Q: What does r²SCAN give for the (10-10) surface of Fr2ThI6 (P-3m1) (7.3 Å film)?
A: The E_surf is 0.08 J/m².

Task: estimate the MACE-MPA-0 (machine-learned potential) result for the (100) surface of BaScSn (P4/nmm) (9.9 Å film).
Answer: E_surf 0.62 J/m²

Task: estimate the PBEsol result for the (110) surface of FeNi5 (Pmmm) (8.0 Å film).
Answer: E_surf 2.32 J/m²

Q: What does r2SCAN+SOC give for the LaFe2Si (11-20) surface (R3m, No. 160) (t_film = 5.9 Å) (remark: doubtful: it includes the strain energy of another functional's geometry)?
A: The E_surf is 1.48 J/m².

Q: What does optB88-vdW give for the Hf5Ru6Sn (001) surface (Immm, No. 71) (t_film = 6.8 Å) (remark: doubtful: it includes the strain energy of another functional's geometry)?
A: The E_surf is 2.73 J/m².

Task: estimate the PBEsol result for the ScZrRu2 (110) surface (Fm-3m, No. 225) (t_film = 4.5 Å).
Answer: E_surf 2.19 J/m²

Task: estimate the r2SCAN+SOC result for the CuPSe (001) surface (Pnma, No. 62) (t_film = 10.7 Å) (remark: doubtful: it includes the strain energy of another functional's geometry).
Answer: E_surf 1.09 J/m²

Q: What does HSE12s give for the Sc3Ru3BP2 (10-10) surface (P-62m, No. 189) (t_film = 16.9 Å) (remark: doubtful: it includes the strain energy of another functional's geometry)?
A: The E_surf is 2.34 J/m².

Q: What does PBEsol give for the (100) surface of NbIr (Pmma) (20.5 Å film)?
A: The E_surf is 2.49 J/m².

Task: estimate the HSE06 result for the MgSc5Se6 (010) surface (C2/m, No. 12) (t_film = 17.2 Å) (remark: doubtful: it includes the strain energy of another functional's geometry).
Answer: E_surf 0.82 J/m²

Task: estimate the PBEsol result for the Ta3W3Mo2 (010) surface (Immm, No. 71) (t_film = 11.3 Å).
Answer: E_surf 3.17 J/m²

Task: estimate the HSE06 result for the RuIr4 (100) surface (I4/m, No. 87) (t_film = 12.1 Å) (remark: doubtful: it includes the strain energy of another functional's geometry).
Answer: E_surf 3.78 J/m²